Simulation summary

At the r2SCAN meta-GGA level, Rh4Ge3Sb [Pm] shows a ρ × λ (worst axis) of 66.5 ×10⁻¹⁶ Ω m².

According to r2SCAN meta-GGA, tetragonal LaRhPdGe2 [P4/nmm] has a ρ × λ (worst axis) of 70.6 ×10⁻¹⁶ Ω m².

According to r²SCAN+U, monoclinic Zn2NiPaO6 [C2/c] has a ρ × λ (worst axis) of 756 ×10⁻¹⁶ Ω m² and a current spin polarisation P of 100 %.

At the r2SCAN meta-GGA level, orthorhombic Hf2Ir5Ge [Pbam] shows a ρ × λ (worst axis) of 52.8 ×10⁻¹⁶ Ω m².

According to r2SCAN meta-GGA, monoclinic Pt2InBi2 [P2_1/m] has a ρ × λ (worst axis) of 35.8 ×10⁻¹⁶ Ω m².

According to r2SCAN meta-GGA, hexagonal YHfNi2P2 [P6_3/mmc] has a ρ × λ (worst axis) of 21.0 ×10⁻¹⁶ Ω m².

At the r2SCAN meta-GGA level, TaNiB [Pnma] shows a ρ × λ (worst axis) of 149 ×10⁻¹⁶ Ω m².

According to r2SCAN meta-GGA, tetragonal Li2PtAu5 [I4/mmm] has a ρ × λ (worst axis) of 14.5 ×10⁻¹⁶ Ω m².

At the r2SCAN meta-GGA level, rhombohedral Ca2Rh3Cu [R-3m] shows a ρ × λ (worst axis) of 79.4 ×10⁻¹⁶ Ω m².

At the r2SCAN meta-GGA level, MnRh6Zn [P4/mmm] shows a ρ × λ (worst axis) of 9.42 ×10⁻¹⁶ Ω m².

According to r2SCAN meta-GGA, YMg2Pd4Zn [R-3m] has a ρ × λ (worst axis) of 14.0 ×10⁻¹⁶ Ω m².

At the r2SCAN meta-GGA level, hexagonal ZrCu3Al2 [P6/mmm] shows a ρ × λ (worst axis) of 14.9 ×10⁻¹⁶ Ω m² and a current spin polarisation P of -8 %.

According to r2SCAN meta-GGA, rhombohedral Y8C3NSe4 [R-3m] has a ρ × λ (worst axis) of 44.6 ×10⁻¹⁶ Ω m².

At the r2SCAN meta-GGA level, BaPdIn4 [Cmcm] shows a ρ × λ (worst axis) of 27.9 ×10⁻¹⁶ Ω m².

At the r2SCAN meta-GGA level, GdPaRu2 [P4/mmm] shows a ρ × λ (worst axis) of 18.7 ×10⁻¹⁶ Ω m² and a current spin polarisation P of -4 %.

According to r2SCAN meta-GGA, monoclinic YAu4Zn [C2/m] has a ρ × λ (worst axis) of 21.1 ×10⁻¹⁶ Ω m².

At the r2SCAN meta-GGA level, tetragonal CaCu2Zn2 [I4/mmm] shows a ρ × λ (worst axis) of 13.4 ×10⁻¹⁶ Ω m².

According to r2SCAN meta-GGA, Hf3Ti2Bi4 [C2/m] has a ρ × λ (worst axis) of 59.4 ×10⁻¹⁶ Ω m².

At the r2SCAN meta-GGA level, tetragonal Y2MgHf [P4/mmm] shows a ρ × λ (worst axis) of 72.2 ×10⁻¹⁶ Ω m².

According to r2SCAN meta-GGA, monoclinic Y6Ni2S [P2_1/c] has a ρ × λ (worst axis) of 38.5 ×10⁻¹⁶ Ω m² and a current spin polarisation P of -17 %.

At the r2SCAN meta-GGA level, Hf4ON [P21/c] shows a ρ × λ (worst axis) of 29.6 ×10⁻¹⁶ Ω m².

At the r2SCAN meta-GGA level, monoclinic Y4Ni2GaGe4 [C2/m] shows a ρ × λ (worst axis) of 42.1 ×10⁻¹⁶ Ω m².

According to r²SCAN+rVV10, monoclinic Ba5YS6 [C2/m] has a ρ × λ (worst axis) of 59.1 ×10⁻¹⁶ Ω m².

At the r2SCAN meta-GGA level, orthorhombic SrMnAl4 [Pmma] shows a ρ × λ (worst axis) of 28.9 ×10⁻¹⁶ Ω m² and a current spin polarisation P of 13 %.